Calculations on Sc5SiSe5 (space group C2/m) with DFT-r2SCAN yield a width of the clear window above the lowest plasmon of 0.12 eV, a width of the hyperbolic range of photon energy of 0.00 eV, a chroma C* of 2, a lightness L* of 63.3, a redness a* of -1 and a yellowness b* of -2. With r²SCAN+rVV10, we obtain for Al4SnSb2Te (space group I-42m) a bulk modulus of 53 GPa.